Compound & System & Theory & Remark & Scattering potential of the dopant for valence band holes (product of cell volume and r.m.s. matrix element, wave vector change 0.55 Å⁻¹, 0.19 eV from the band edge) [eV Å³] \\
\hline
InAlP$_{2}$ (P-4m2) with a substitutional Zn concentration of 6.8×10²⁰/cm³ (6.25% of Al lattice sites) & ordered alloy phase, periodic dopants in the neutral charge state, undoped r2SCAN lattice vectors, spin-orbit effects omitted & TASK on r2SCAN geometries & not checked against measurements & 47 \\